orthorhombic MgAl$_{3}$B$_{8}$ in Pmmm was studied in PBE, where its N(E) within ~0.4 eV of E$_{F}$ equals 0.104 states/eV per atom. SnSi5C2Ge4 in Cm (+2.4% uniaxial strain along [100]) was studied in SCAN, where its N(E) within ~0.4 eV of E$_{F}$ equals 0.049 states/eV per atom, its strain energy per atom equals 4.773 meV per atom and its σ (uniaxial, tension positive) equals 3.602 GPa. rhombohedral Ru$_{2}$CoPdSi$_{8}$ in R3m was studied in PBEsol, where its N(E) within ~0.4 eV of E$_{F}$ equals 0.366 states/eV per atom. Within PBEsol, Ti3MoAl8 in Imm2 (-3% uniaxial strain along [100], other dimensions held) is found to have a N(E) within ~0.4 eV of E$_{F}$ of 0.538 states/eV per atom, a strain energy per atom of 8.479 meV per atom and a σ (uniaxial, tension positive) of -6.001 GPa. Within r²SCAN, monoclinic Ta$_{2}$VNb$_{3}$C$_{6}$ in C2/m (+2.25% biaxial strain in (100), no Poisson relaxation) is found to have a N(E) within ~0.4 eV of E$_{F}$ of 0.401 states/eV per atom, a strain energy per atom of 26.06 meV per atom and an average of the two in-plane principal stresses (tension taken as positive) of 16.17 GPa. trigonal NbSi$_{2}$C$_{3}$ in P3m1 was studied in r²SCAN (remark: doubtful: the average over energy may be far from the value at the Fermi level itself, and can even change the other way), where its N(E) within ~0.4 eV of E$_{F}$ equals 0.284 states/eV per atom. Within LDA, monoclinic In$_{4}$Al$_{2}$N$_{3}$Sb$_{3}$ in Cm (remark: doubtful) is found to have a N(E) within ~0.4 eV of E$_{F}$ of 0.230 states/eV per atom. Within LDA, cubic LiMo$_{2}$O$_{4}$ in Fd$\bar{3}$m is found to have a N(E) within ~0.4 eV of E$_{F}$ of 0.467 states/eV per atom. CoPd3Cu2Sn6 in P-3m1 was studied in r²SCAN, where its N(E) within ~0.4 eV of E$_{F}$ equals 0.475 states/eV per atom. W3ReS2Se6 in Pm, #6 (+1.5% isotropic strain within the (001) plane) was studied in GFN1-xTB (tight binding), where its N(E) within ~0.4 eV of E$_{F}$ equals 0.231 states/eV per atom, its strain energy per atom equals 4.635 meV per atom and its average of the two in-plane principal stresses (tension taken as positive) equals 2.355 GPa. Within PBE+D3(BJ), trigonal TaW$_{3}$S$_{7}$Se in P3m1 ((0001) in-plane biaxial strain of -3%) is found to have a N(E) within ~0.4 eV of E$_{F}$ of 0.183 states/eV per atom, a strain energy per atom of 31.19 meV per atom and an average of the two in-plane principal stresses (tension taken as positive) of -9.491 GPa. Within PBE, monoclinic Ta$_{5}$NbV$_{2}$C$_{8}$ in P2/m (under uniaxial strain of +1% in the [100] direction) is found to have a N(E) within ~0.4 eV of E$_{F}$ of 0.396 states/eV per atom, a strain energy per atom of 1.661 meV per atom and a σ (uniaxial, tension positive) of 5.036 GPa.